{"formula": "triclinic Mo₃P₄O₁₄", "sg": "No. 2", "case": "neutral molybdenum monovacancy (V_{Mo}), Mo-rich", "xc": "r2SCAN+U", "defect formation energy [eV]": 1.6}
{"formula": "orthorhombic OsGe₂", "sg": "No. 64", "xc": "r2SCAN+rVV10", "volume [Å³ per atom]": 16}
{"formula": "orthorhombic ZrGe₂", "sg": "No. 65", "xc": "r2SCAN", "shear modulus [GPa]": 78, "Young's modulus [GPa]": 192}
{"formula": "orthorhombic Er₂SrSe₄", "sg": "No. 62", "xc": "r2SCAN+rVV10", "bulk modulus [GPa]": 60}
{"formula": "(211)-oriented cubic GaPt₂Ge₃ surface", "sg": "No. 224", "xc": "r2SCAN", "surface energy [J/m²]": 1.0}
{"formula": "PbZr31O64", "sg": "P-42m", "xc": "r2SCAN", "density [g/cm³]": 6.18, "energy above competing phases [meV/atom]": 30, "cohesive energy [eV/atom]": 7.39}
{"formula": "triclinic W₈Sb₁₆O₄₇S", "sg": "No. 1", "xc": "r2SCANh", "calculated band gap with spin-orbit coupling [eV]": 2.16, "energy above competing phases [meV/atom]": 14}
{"formula": "MgAlBO4", "sg": "Pnma", "xc": "HSE06", "calculated least direct gap [eV]": 8.46}
{"formula": "cubic Al₁₆Pd₇Sc₆", "sg": "No. 225", "xc": "r2SCAN", "net moment [μB per atom]": 0.0}
{"formula": "tetragonal Mg₂K₃F₇", "sg": "No. 139", "case": "neutral fluorine monovacancy (V_{F})", "xc": "r2SCAN+rVV10", "energy of a vacancy of the most electronegative element [eV]": 6.96, "change of the net moment by a vacancy [μB]": 1}
{"formula": "monoclinic Mo₆Sc₂BiLiO₂₄", "sg": "No. 4", "xc": "r2SCAN", "volume [Å³ per atom]": 17}
{"formula": "monoclinic V₂ZnO₆", "sg": "No. 15", "xc": "r2SCAN+U+rVV10", "net moment [μB per atom]": 0.0}
{"formula": "hexagonal AuZr₂C", "sg": "No. 194", "xc": "r2SCAN, harmonic", "lowest optical phonon at Γ (negative if imaginary) by r2SCAN [cm⁻¹]": 38, "highest phonon at Γ without the LO shift by r2SCAN [cm⁻¹]": 507, "lowest phonon among the waves that double the cell (negative if imaginary) by r2SCAN [cm⁻¹]": 23, "most imaginary phonon (negative, or 0 if there is none) by r2SCAN [cm⁻¹]": 0, "top of the phonon spectrum by r2SCAN [cm⁻¹]": 558, "mean phonon frequency by r2SCAN [cm⁻¹]": 232}
{"formula": "Tl3AsO4", "sg": "Pmn21", "xc": "HSE06", "calculated band gap [eV]": 3.4}
{"formula": "CaLuHfO3N", "sg": "Pnma", "xc": "PBE0", "volume [Å³ per atom]": 12}
{"formula": "rhombohedral CoZr₄As₆O₂₄", "sg": "No. 148", "xc": "r2SCAN+U", "bulk modulus [GPa]": 85}
{"formula": "(110)-oriented orthorhombic SnZrCs₂Te₄ surface", "sg": "No. 57", "xc": "r2SCAN+rVV10", "surface energy [J/m²]": 0.3}
{"formula": "orthorhombic IrLaO₃", "sg": "No. 62", "xc": "r2SCAN with spin-orbit coupling", "band gap by r2SCAN with spin-orbit coupling [eV]": 1.02}
{"formula": "Ac3Cu4Si4", "sg": "Pmmn", "xc": "r2SCAN", "energy of formation [eV per atom]": -0.5}
{"formula": "hexagonal Pd₅Sr", "sg": "No. 191", "case": "neutral palladium monovacancy (V_{Pd})", "xc": "r2SCAN", "change of the net moment by a vacancy [μB]": 0.00}
{"formula": "(10-10)-oriented D019 Al₃Y surface", "xc": "r2SCAN", "work function [eV]": 3.3}
{"formula": "tetragonal Mn₂AsTe", "sg": "No. 122", "case": "double counting: fixed, kelvin: 600", "xc": "r2SCAN+DMFT at 600 K with a fixed double counting", "magnetic ions' share of the states at the poorer edge of the gap by DMFT, taken as 0 if there is no gap or a wide band sets it [%]": 0.00}
{"formula": "tetragonal Cu₂NaO₄", "sg": "No. 88", "xc": "r2SCAN+U+rVV10", "energy of formation [eV per atom]": -0.7}
{"formula": "tetragonal Zn₈CdCu₁₅BiGe₇S₃₂", "sg": "No. 81", "xc": "r2SCANh", "volume [Å³ per atom]": 19}
{"formula": "rhombohedral Pr₂TeF₄", "sg": "No. 166", "xc": "r2SCAN+rVV10", "shear modulus [GPa]": 49, "Young's modulus [GPa]": 127}
{"formula": "tetragonal Ta₂TiLu₂Si₄", "sg": "No. 76", "xc": "r2SCAN", "net moment [μB per atom]": 0.0}
{"formula": "(0001)-oriented trigonal BePt₂ surface", "sg": "No. 164", "xc": "r2SCAN+rVV10", "work function [eV]": 4.9}
{"formula": "tetragonal Sr₃Cl₂F₄", "sg": "No. 129", "xc": "r2SCAN+rVV10", "energy of formation [eV per atom]": -3.9}
{"formula": "(101)-oriented cubic In₂Zr₆C surface", "sg": "No. 225", "xc": "r2SCAN", "surface energy [J/m²]": 1.5}
{"formula": "tetragonal Cs₂Br", "sg": "No. 136", "xc": "r2SCAN", "volume [Å³ per atom]": 68}
{"formula": "monoclinic GeAs₂O₅", "sg": "No. 4", "xc": "r2SCAN", "shear modulus [GPa]": 7, "Young's modulus [GPa]": 18}
{"formula": "monoclinic Sn₈HgSr₁₅O₃₂", "sg": "No. 6", "xc": "r2SCANh", "volume [Å³ per atom]": 15}